First-principles data

SnH3Cl + H2 → SnH4 + HCl (gas-phase protonolysis) | PBE0-D3(BJ)//ωB97X-D3(BJ) | enthalpy change from reactants to products at 298 K: 70.2 kJ/mol
4H-carborundum, F substitutional on C adjacent to a Ti substitutional on Si, 4H polytype, charge -1, on the C site with 4 Si at 1.89 Å and the Si site with 4 C at 1.89 to 1.90 Å, atom: Si with 1 F at 1.60 Å and 3 C at 1.83 to 1.84 Å, 1.6 Å from the defect | HSE06 ΔSCF on r2SCAN geometries (remark: such values missed their lab check; the frozen core may make Si's shifts 10 to 20% too large) | Si 2p binding energy shift with respect to the corresponding site in the pristine bulk: 0.52 eV | Si 2p XPS chemical shift vs. the mean of all silicon sites in the defect-free crystal: 0.50 eV
H interstitial in amorphous In-Hf-Zn-O (In:Hf:Zn = 3:1:2), 145-atom sample no. 5 | HSE06 + transition-state theory with r2SCAN prefactors (remark: a learned potential made the glass; the activation energy is too high, to judge by measurements on In-Ga-Zn oxides) | log10 of the defect diffusion coefficient in cm²/s for charge state +1 at 100 °C: -18.4 | log10 of the defect diffusion coefficient in cm²/s for charge state +1 at 200 °C: -14.9 | log10 of the defect diffusion coefficient in cm²/s for charge state +1 at 300 °C: -12.6 | log10 of the defect diffusion coefficient in cm²/s for charge state +1 at 400 °C: -11.0
second transition state in the aqueous cleavage of the Si-N bond of Si(OH)2F-NHSiH3 (a cluster model of silicon nitride) by F⁻ with NH4⁺, 3 further explicit waters, etchant at 1 mol/L, its parts already together, associative path; at this point: H transfer | B3LYP-D4/C-PCM | Si–N(leaving group) distance: 1.826 Å | imaginary frequency (absolute value): 775 1/cm
ordered Mg0.5Zn0.5Se in #115, Nb substitutional on Zn, an ordered alloy | r2SCAN+rVV10 with HSE06 band edges (remark: such peaks were too low in GaN) | luminescence band maximum for radiative capture of an electron by the defect with charge +2: 1.74 eV
Rh(CH2CHCH2)(CO)2 on Si-terminated MnP-type RhSi(011) (cell axes b < a < c) pre-covered with 12.6 Si/nm², 1.58 nm² cell | rev-vdW-DF2 (remark: an adsorbed state may be short-lived; the search may have missed a lower arrangement of the layer) | adsorbate net charge from Bader charge analysis: -1.03 e | change in surface work function after adsorption: -0.12 eV | upper end of the adsorbate's harmonic vibrational spectrum: 3113 1/cm
bare amorphous Al2O3, etch step Cl2(g) → Cl (on 1 Al) + Cl (on 1 O), with the surface's Al-O formed (Cl2 breaking its Cl-Cl bond), 1.11 nm² cell | r2SCAN+rVV10 (remark: one patch of a glass that a learned potential made) | outward dipole moment of the cell with the products adsorbed, relative to the unreacted surface: -0.10 e Å
N on O's site near the interface of amorphous HfO2 on amorphous InGa3Zn2O8, 1.5 Å into the amorphous InGa3Zn2O8 from interface 1, at a site bonded to 2 Ga + 1 Hf | DFT-HSE06 (remark: one site in one model; its depth differs with its charge; this method missed its lab check) | isotropic hyperfine coupling constant A_iso of the 14N nucleus with the most spin density, charge state +4: 20.7 MHz